Simulation summary

formula  symmetry  system  method  calculated band gap [eV]
TlInCl₆  C2  -  DD-r²SCANH  5.0
Pd₃C  R-3c  -  HSE06  0.0
NbFeSe₂  P2₁/c  two-dimensional structure, 2-layer  PBEsol+DMFT  0.0
Ca₂CdO₃(001) surface  Immm  20.0-Å-thick slab  r²SCAN+D3(BJ)  1.9